DFT results

## Ag2InGaTe2Se2 (C2), (011) surface
r²SCAN+rVV10 results
surface energy: 0.44 J m⁻²

## (213) beta-silver orthovanadate surface
r2SCAN meta-GGA results
remark: perhaps lowered by a distortion
surface energy: 0.41 J m⁻²

## MgBeSn2P4 (I-4), (121) surface
r2SCAN meta-GGA results
surface energy: 0.87 J m⁻²

## (111) Ca$_2$Zn$_5$Si surface (Cmcm)
r2SCAN meta-GGA results
surface energy: 1.07 J m⁻²

## (11$\bar{2}$0) Nb$_3$Se$_4$ surface (P6$_3$/m)
r2SCAN meta-GGA results
surface energy: 0.73 J m⁻²

## (102) CaCoC$_2$ surface (Amm2)
r2SCAN meta-GGA results
surface energy: 1.18 J m⁻²

## (0001) ScAl$_2$B$_6$ surface (P6/mmm)
r2SCAN meta-GGA results
surface energy: 1.61 J m⁻²

## MgB12 (Fm-3m), (110) surface
r2SCAN meta-GGA results
surface energy: 2.22 J m⁻²

## ($\bar{1}$12) La$_7$YAg$_8$O$_{16}$ surface (P$\bar{1}$)
r2SCAN meta-GGA results
surface energy: 0.58 J m⁻²

## ZnMnSiO4 (R-3), (11-20) surface
r²SCAN+U results
remark: perhaps lowered by a distortion
surface energy: 1.05 J m⁻²

## Zr2Ti3Os (R-3m), (02-21) surface
r2SCAN meta-GGA results
surface energy: 2.13 J m⁻²

## (11$\bar{2}$1) Zr$_2$V$_3$Ru surface (P6$_3$/mmc)
r2SCAN meta-GGA results
surface energy: 2.48 J m⁻²

## (010) Ni$_7$Ge$_4$ surface (Imm2), without spin polarization
r2SCAN meta-GGA results
surface energy: 1.58 J m⁻²

## (101) Cu$_2$BeSnSe$_4$ surface (I$\bar{4}$)
r2SCAN meta-GGA results
surface energy: 0.43 J m⁻²

## ZnInAlTe4 (I-4), (100) surface
r²SCAN+rVV10 results
surface energy: 0.52 J m⁻²

## (118) ordered ZnTe$_{0.2}$S$_{0.8}$ surface (I$\bar{4}$m2)
r²SCAN+rVV10 results
surface energy: 0.69 J m⁻²

## Pd7Au5 (P-4m2), (112) surface
r2SCAN meta-GGA results
surface energy: 1.39 J m⁻²

## (150) Y$_2$Pt$_4$Ga$_3$ surface (Cmce)
r2SCAN meta-GGA results
surface energy: 1.36 J m⁻²

## (110) LiPdIn$_4$ surface (I4/mcm)
r²SCAN+rVV10 results
surface energy: 0.77 J m⁻²

## Zr3CuO (Cmcm), (010) surface
r2SCAN meta-GGA results
surface energy: 1.61 J m⁻²

## LiCdInSe3 (P21), (001) surface
r²SCAN+rVV10 results
surface energy: 0.45 J m⁻²

## (001) monoclinic lanthanum phosphate surface
r2SCAN meta-GGA results
surface energy: 0.71 J m⁻²

## (2$\bar{1}$$\bar{1}$2) Mg$_2$Al$_7$ surface (P$\bar{3}$1m)
DFT (PBEsol) results
surface energy: 0.93 J m⁻²

## (100) Sc$_2$OsPb surface (Fm$\bar{3}$m)
r2SCAN meta-GGA results
surface energy: 0.70 J m⁻²